Simulation summary

1. Al grain-boundary self-diffusion along the Σ9(221)[1-10] symmetric tilt boundary of fcc Al: DFT (r2SCAN) (remark: this method missed its lab check) aluminum vacancy migration barrier in the [1-10] direction 0.37 eV, aluminum vacancy migration barrier in the [11-4] direction 0.37 eV, diffusion barrier of the Al self-interstitial along [1-10] 0.37 eV, diffusion barrier of the Al self-interstitial along [11-4] 0.45 eV